DFT results

CaZn2As2 [P-3m1] (carriers: electrons) was studied in HSE06 with spin-orbit coupling where it matters, over all directions, where its conduction-band effective mass equals 0.20 m_0. Within r2SCAN, without spin-orbit coupling, over all directions, Ag2SiP2 [I-42d, #122] is found to have a conduction-band effective mass of 0.21 m_0.